DFT results

| Formula | Case | Theory | Remark | Initial-state chemical shift of the Zn 1s binding energy from its mean in the defect-free film [eV] | Initial-state contribution to the Zn 1s binding energy shift, referenced to the same atom with no defect present [eV] |
|---|---|---|---|---|---|
| amorphous oxide with a metal composition of In:Ga:Zn = 1:4:1 | Zn atom (bonded to 4 O; 2.99 Å from the defect) at an O vacancy (charge +2; the missing O was bonded to 1 In and 2 Ga; nearest metals Ga at 1.7 Å, Ga at 2.1 Å, In at 2.8 Å, Zn at 3.0 Å and Ga at 3.4 Å) | r²SCAN | not checked against measurements; a learned potential made the glass; without the cell's charged background, about 0.2 eV higher per unit of positive charge; with the core hole its sign may differ | 0.48 | 0.01 |
| amorphous oxide with a metal composition of In:Ga:Zn = 4:2:3 | Zn atom (bonded to 5 O; to 4 O without the defect; 3.08 Å from the defect) at interstitial H (charge -1; as a hydroxyl; nearest metals In at 2.6 Å, In at 2.7 Å, In at 2.8 Å, In at 2.8 Å and Zn at 3.1 Å) | r²SCAN | not checked against measurements; a learned potential made the glass; it may ionize in a larger cell; metals trap two of the electrons, and in HSE06 such forms are almost never as stable as charge +1; includes a lasting rearrangement of the glass; without the cell's charged background, about 0.2 eV higher per unit of positive charge; with the core hole its sign may differ | -0.42 | -0.68 |
| amorphous oxide with a metal composition of In:Ga:Zn = 1:3:6 | Zn atom (with a share of the trapped electrons; neighbours O at 2.02, 2.05 and 2.12 Å; nearest metal Ga at 2.34 Å; 1.62 Å from the defect) at an O vacancy (charge 0; the missing O was bonded to 1 Ga and 2 Zn; nearest metals Ga at 1.5 Å, Zn at 1.6 Å, Zn at 2.6 Å, Ga at 2.9 Å and Zn at 3.7 Å) | r²SCAN | not checked against measurements; a learned potential made the glass; includes a lasting rearrangement of the glass; with the core hole its sign may differ | 0.53 | -0.06 |
| amorphous oxide with a metal composition of In:Ga:Zn = 5:1:6 | Zn atom (bonded to 4 O; 3.24 Å from the defect) at an O vacancy (charge +2; the missing O was bonded to 2 In and 2 Zn; nearest metals Zn at 2.3 Å, In at 2.4 Å, Zn at 2.5 Å, In at 2.6 Å and Zn at 3.0 Å) | r²SCAN | not checked against measurements; a learned potential made the glass; without the cell's charged background, about 0.2 eV higher per unit of positive charge; with the core hole its sign may differ | 0.18 | -0.04 |
| amorphous InGaZnO4 | Zn atom (bonded to 4 O; 3.59 Å from the defect) at interstitial H (charge -1; as a hydroxyl; nearest metals Zn at 2.2 Å, Zn at 2.3 Å, Ga at 2.4 Å, In at 2.7 Å and In at 3.0 Å) | r²SCAN | not checked against measurements; a learned potential made the glass; it may ionize in a larger cell; metals trap two of the electrons, and in HSE06 such forms are almost never as stable as charge +1; includes a lasting rearrangement of the glass; without the cell's charged background, about 0.2 eV higher per unit of positive charge; with the core hole its sign may differ | 0.07 | -0.06 |
| amorphous oxide of In and Zn in the atomic ratio 1:5 | Zn atom (bonded to 4 O; 3.52 Å from the defect) at an O vacancy holding one H (charge -1; as H on metal; the missing O was bonded to 3 In; nearest metals In at 2.1 Å, In at 2.1 Å, In at 2.3 Å, In at 3.5 Å and Zn at 3.5 Å) | r²SCAN | not checked against measurements; a learned potential made the glass; it may ionize in a larger cell; metals trap two of the electrons, and in HSE06 such forms are almost never as stable as charge +1; without the cell's charged background, about 0.2 eV higher per unit of positive charge; with the core hole its sign may differ | 0.62 | 0.06 |
| amorphous Ga-Zn oxide (Ga:Zn = 1:2) | Zn atom (bonded to 4 O; 2.33 Å from the defect) at interstitial H (charge +1; as a hydroxyl; nearest metals Zn at 2.3 Å, Ga at 2.4 Å, Ga at 2.8 Å, Zn at 3.0 Å and Zn at 3.1 Å) | r²SCAN | not checked against measurements; a learned potential made the glass; includes a lasting rearrangement of the glass; without the cell's charged background, about 0.2 eV higher per unit of positive charge; with the core hole its sign may differ | 0.40 | 0.37 |
| amorphous oxide of Ga and Zn in the atomic ratio 1:1 | Zn atom (neighbours O at 1.94, 1.95 and 2.03 Å; H at 1.61 Å; nearest metal Ga at 3.05 Å; 1.61 Å from the defect) at an O vacancy holding one H (charge +1; as H on metal; the missing O was bonded to 2 Ga and 1 Zn; nearest metals Zn at 1.9 Å, Ga at 2.1 Å, Ga at 2.2 Å, Ga at 3.2 Å and Zn at 3.2 Å) | r²SCAN | not checked against measurements; a learned potential made the glass; without the cell's charged background, about 0.2 eV higher per unit of positive charge; with the core hole its sign may differ | 0.40 | 0.31 |
| amorphous oxide with a metal composition of In:Ga:Zn = 2:2:1 | Zn atom (bonded to 5 O; 3.95 Å from the defect) at interstitial H (charge -1; as H on metal; nearest metals Ga at 1.6 Å, In at 2.5 Å, Zn at 3.3 Å, Zn at 3.3 Å and In at 3.3 Å) | r²SCAN | not checked against measurements; a learned potential made the glass; usually not the lowest form at this charge; without the cell's charged background, about 0.2 eV higher per unit of positive charge; with the core hole its sign may differ | -0.19 | -0.12 |
| amorphous oxide of In and Zn in the atomic ratio 1:1 | Zn atom (bonded to 4 O; to 5 O without the defect; 2.57 Å from the defect) at an O vacancy (charge 0; the missing O was bonded to 2 In and 3 Zn; nearest metals Zn at 1.7 Å, In at 2.0 Å, Zn at 2.2 Å, Zn at 2.6 Å and In at 2.6 Å) | r²SCAN | not checked against measurements; a learned potential made the glass; with the core hole its sign may differ | 0.28 | 0.20 |
| amorphous oxide of In and Zn in the atomic ratio 1:3 | Zn atom (bonded to 5 O; 3.69 Å from the defect) at an O vacancy (charge 0; the missing O was bonded to 2 In and 2 Zn; nearest metals In at 1.4 Å, Zn at 2.1 Å, In at 2.7 Å, Zn at 3.2 Å and Zn at 3.3 Å) | r²SCAN | not checked against measurements; a learned potential made the glass; includes a lasting rearrangement of the glass; with the core hole its sign may differ | 0.38 | 0.13 |
| amorphous oxide with a metal composition of In:Ga:Zn = 1:1:2 | Zn atom (bonded to 3 O; to 4 O without the defect; 2.99 Å from the defect) at interstitial H (charge -1; as a hydroxyl; nearest metals Zn at 2.4 Å, Ga at 2.6 Å, Ga at 2.7 Å, Zn at 3.0 Å and Ga at 3.0 Å) | r²SCAN | not checked against measurements; a learned potential made the glass; metals trap two of the electrons, and in HSE06 such forms are almost never as stable as charge +1; without the cell's charged background, about 0.2 eV higher per unit of positive charge; with the core hole its sign may differ | 0.38 | 0.90 |